Co(0001), with a full layer of H in fcc hollows versus amorphous SiO2 with 4.1 OH per nm², initial uptake of HfCl4 with no inhibitor, precursor at 10 Pa by transition-state theory on r²SCAN+rVV10 (no better than guessing on published processes) (remark: this method missed its lab check on sticking probabilities; first steps on ideal surfaces, not a film's selectivity; one patch of a glass that a learned potential made; the limits are for a further step that takes 1 s or no time; the slab has a lower form; this approach missed its lab check on selectivity; uptake on H-covered Co may be too high) -> lower limit of log10 of the uptake rate on H-covered Co over that on SiO2 (150 °C) -19.3, lower limit of log10 of the uptake rate on H-covered Co over that on SiO2 (250 °C) -18.9, lower limit of log10 of the uptake rate on H-covered Co over that on SiO2 (350 °C) -18.5, upper limit of log10 of the uptake rate on H-covered Co over that on SiO2 (150 °C) -8.2, upper limit of log10 of the uptake rate on H-covered Co over that on SiO2 (250 °C) -7.5, upper limit of log10 of the uptake rate on H-covered Co over that on SiO2 (350 °C) -7.0